Within DFT-r2SCAN, the V2Cu2O7 (001) surface (space group P-1) (terminated by half a layer of Cu, with O, 2 O and V beneath, from the bulk band edges) is found to have an electron affinity of 5.67 eV.

the ordered Cd0.75Zn0.25O (110) surface (space group Pmn2_1) (ZnO-terminated, with CdO beneath, from the bulk band edges) was studied in DFT-r2SCAN, where its electron affinity equals 5.79 eV.

the ordered GeTe0.875Se0.125 (11-20) surface (space group R3m) (Ge-terminated, with Ge2Te4 beneath, from the bulk band edges) was studied in r2SCAN+rVV10, where its electron affinity equals 4.24 eV.

The (001) surface of Rb2KScF6 (space group I4/m) (ending in half a plane of Rb over F, from the bulk band edges) was studied in DFT-r2SCAN, where its electron affinity equals -0.71 eV.